When TiNbCN (P4/mmm) is calculated with r²SCAN, the electronic density of states near the Fermi level (within about 0.2 eV) is 0.364 states/eV per atom and the Fermi velocity averaged over the Fermi surface is 7.517 10⁵ m/s.

When the (110) facet of α-LiBi (film 9.4 angstroms in thickness) is calculated with AM05, the electronic density of states near the Fermi level (within about 0.2 eV) is 0.519 states/eV per atom.

When a nanosheet of Fe6SSe5 (Pm) (thickness of 2 layers) is calculated with LDA (remark: doubtful), the electronic density of states near the Fermi level (within about 0.2 eV) is 0.703 states/eV per atom.

We ran r²SCAN on the (110) surface of TiMoN (I41md) (4.4 Å film) and found that its electronic density of states near the Fermi level (within about 0.2 eV) is 0.940 states/eV per atom.